Compound  Symmetry  Case  Method  Result
ordered Cr$_{3}$Sn$_{0.5}$Si$_{0.5}$  Pm-3  -  MACE-MPA-0 (machine-learned potential)  mixing energy relative to Cr$_{3}$Si and Cr$_{3}$Sn in the Pm-3n structure 29.28 meV atom⁻¹
URuGa  P31m  neutral vacant Ga site, 27-atom supercell  PBEsol  average outward displacement of the defect's nearest neighbors -0.229 Å; maximum change in position of a host atom 1.862 Å